DFT results

cryolite-type sodium hexafluorovanadate(III), point defect Hg_Na (7-fold site), 8.33% Hg-doped by PBEsol+DMFT -> largest paramagnetic-state d-shell local moment at long times 1.960 Bohr magnetons, largest unscreened (instantaneous) d-shell local moment 2.096 Bohr magnetons